Q: What does rev-vdW-DF2 give for Bi2Sb2STe5 in R3m (remark: doubtful: the gap is so narrow that the bands may be inverted)?
A: The average electron effective mass is 0.16 m_e.

Task: estimate the hybrid DFT (HSE06) result for BaRh3Sn2 in P6/mmm ((11-20) plane strained biaxially by -3%, remaining dimensions unchanged).
Answer: average DOS within approximately ±0.2 eV of the Fermi level 0.225 states/eV per atom, total energy per atom referenced to zero strain 39.70 meV per atom and mean biaxial stress (tension positive) -11.03 GPa

Task: estimate the DFT-PBEsol result for Hf4InGa in Cmmm (+2.4% uniaxial strain along [010], other dimensions held).
Answer: theoretical band gap 0.0 eV

Q: What does DFT-PBEsol give for CaZn7O12 in Im-3 (in the CaMn7O12 lattice)?
A: The ⟨dNN⟩ is 1.934 Å and the mean first-shell distance ⟨R⟩ for the Zn site is 1.936 Å.

Q: What does DFT (r2SCAN) give for Be3CdHg3S7 in R3m?
A: The theoretical band gap is 0.6 eV.

Q: What does OFR2 give for WMo2TaO8 in P2/m (shear strain of +3.38% between the [100] and [001] directions)?
A: The average DOS within approximately ±0.4 eV of the Fermi level is 0.431 states/eV per atom.

Q: What does SevenNet-l3i5 (machine-learned potential) give for BaAl2ZrO6 in R32?
A: The formation energy from the elements is -2.8 eV per atom.

Q: What does DFT (r2SCAN) give for Sc6ZnS2 in P-62c?
A: The D_calc is 3.866 g/cm3, the ⟨dNN⟩ is 2.755 Å, the a is 7.288 Å and the c lattice constant is 7.457 Å.

Task: estimate the rVV10 result for MnIrO4 in P21 (in the MnCoO4 lattice).
Answer: theoretical band gap 0.0 eV

Task: estimate the hybrid DFT (HSE06) result for LiMnPO5 in P-1.
Answer: magnetic moment 0.0 μ_B/atom

Task: estimate the DFT-PBEsol result for Co4Ni5In in P4/mmm.
Answer: formation energy from the elements 0.1 eV per atom

Q: What does r2SCAN+D3(BJ)-ATM+SOC give for C12H6Te6 in C2/c (remark: doubtful)?
A: The average electron effective mass is 1.50 m_e.

Q: What does MACE-MPA-0 (machine-learned potential) give for MgGaAlS3Se in Cm?
A: The B0 is 40 GPa.

Q: What does DFT-PBEsol give for PtCoAl in C2/m?
A: The lowest optical-branch frequency at the BZ center (negative for an imaginary mode) is 91.79 cm-1.

Q: What does DFT (LDA) give for Pd8Cu in I4/mmm?
A: The average DOS within approximately ±0.2 eV of the Fermi level is 1.655 states/eV per atom.

Task: estimate the DFT (LDA) result for Cu2As2O7 in C2/m (+0.8% uniaxial strain along [001]) (remark: doubtful: the run may have ended in a false, metastable or unconverged electronic or spin state).
Answer: magnetic moment 0.0 μ_B/atom

Task: estimate the DFT-PBEsol result for Al4GaN5 in I-4.
Answer: volume per atom 11 Å³ per atom

Task: estimate the Stillinger-Weber (force field) result for Zn4S2SeTe in P3m1 (-2% [0001] uniaxial strain).
Answer: volume per atom 23 Å³ per atom

Task: estimate the rev-vdW-DF2 result for CuO in Cmce (shear strain of +1.5% between the [010] and [100] directions).
Answer: average DOS within approximately ±0.2 eV of the Fermi level 0.764 states/eV per atom, total energy per atom referenced to zero strain 0.223 meV per atom and shear stress 0.239 GPa

Task: estimate the hybrid DFT (HSE06) result for NbMoSi2C4 in P3m1 (ordered P3m1 structure with 40% unlike-atom pairs).
Answer: theoretical band gap 0.0 eV

Q: What does DFT (r2SCAN) give for Ti5Ta in Amm2?
A: The formation energy from the elements is 0.1 eV per atom.

Q: What does PET-OMat-S (machine-learned potential) give for CoPt5 in Cmmm?
A: The formation energy from the elements is -0.1 eV per atom.

Q: What does GW (G₀W₀@r2SCAN) give for B8P6SbAs in Amm2 (-3.6% strain along [001], no Poisson relaxation)?
A: The theoretical band gap is 1.4 eV.

Task: estimate the SCAN result for RhNiZnGa in F-43m.
Answer: volume per atom 12 Å³ per atom